DFT (PBE) predicts that Ru3Co2Ga5 in No. 166 (+3% biaxial (0001) strain at constant perpendicular cell length) (remark: doubtful) has a DOS within ~0.2 eV of E_F of 0.639 states/eV per atom.
WC gives Sr2Ti2Sb2OF2 in No. 139 ((001) in-plane biaxial strain of +1.5%) a DOS within ~0.2 eV of E_F of 0.411 states/eV per atom.
DFT (PBEsol) predicts that TeMoO6 in No. 87 has a density ρ of 5.074 g/cm³, a nearest-neighbor distance averaged over all atoms of 1.889 angstrom, a lattice parameter a of 5.254 angstrom, a cell parameter along the c axis of 7.576 angstrom and an average Te-site bond length (5 nearest neighbors) of 1.907 angstrom.
MACE-MPA-0 (machine-learned potential) gives LaLuIn2O6 in R32 an atomic volume of 13.9 Å^3/atom.